{"formula": "Mg₆GeZnSe₈", "sg": "C2/m", "xc": "PBE", "volume [A^3/atom]": 21.0}
{"formula": "MgCd₃Cu₂O₆", "sg": "P3m1", "xc": "WC", "volume [A^3/atom]": 13.4}
{"formula": "MoSeTe", "sg": "P-6m2", "xc": "PBE+D3(BJ)", "volume [A^3/atom]": 21.8}
{"formula": "K2NiF4-type Ba₂RuO₄", "sg": "I4/mmm", "xc": "SevenNet-0 (machine-learned potential)", "volume [A^3/atom]": 15.9}